{"formula": "SnBaTe2F", "sg": "P4/nmm", "xc": "r²SCAN+rVV10", "hyperbolic bandwidth [eV]": 0.26, "mean imaginary part of the interband dielectric function from 800 to 2500 nm": 7.5}
{"formula": "GaNiPd2", "sg": "Fmmm", "xc": "r²SCAN", "K0 [GPa]": 177}